DFT results

| Compound | Symmetry | System | Theory | Remark | Result |
|---|---|---|---|---|---|
| (100)-oriented Ni3 Ta2 surface | P4/nmm, tetragonal | 9.4 Å film | HSEsol | - | work function 4.30 eV |
| (10-10)-oriented Hf1 P2 Sc1 surface | R-3m, rhombohedral | 6.4 Å film | DFT (r2SCAN) | - | work function 4.05 eV |
| Ga1 Ni2 Pt1 | I-4m2, tetragonal | neutral antisite gallium on the platinum sublattice (GaPt), 32-atom cell, from the pure elements | PET-OMat-S (machine-learned potential) | - | formation enthalpy 0.20 eV |
| (0001)-oriented Al1 Co2 Fe2 surface | R-3m, rhombohedral | 12.4 Å film | DFT (LDA) | doubtful: it includes the strain energy of another functional's geometry | surface energy 2.96 J/m2 |
| C4 N1 Sc8 | R-3m, rhombohedral | substitutional phosphorus on the nitrogen site (PN), 1 in 4 | HLE17 | doubtful: the average over energy may be far from the value at the Fermi level itself, and can even change the other way | mean density of states in a window of roughly ±0.4 eV centred on EF 0.608 states/eV per atom |
| Bi1 O6 Pb2 Sc1 | P21/c, monoclinic | neutral vacancy on the lead sublattice (VPb), 40-atom cell | hybrid DFT (HSE06) | - | calculated widest gap in the density of states around EF 1.513 eV; calculated energy gap between occupied and unoccupied states 1.513 eV |
| Ca1 Ga6 Pt1 | P4/mmm, tetragonal | - | rev-vdW-DF2 | - | mean density of states in a window of roughly ±0.4 eV centred on EF 0.292 states/eV per atom |
| K2 Mg1 S3 Se1 Zr1 | Pm, monoclinic | - | PBEsol0 | doubtful: it includes the strain energy of another functional's geometry | energy of mixing ΔE_mix (reference states: K2MgZrS4 and K2MgZrSe4, both in space group P2/m) 0.992 meV atom⁻¹ |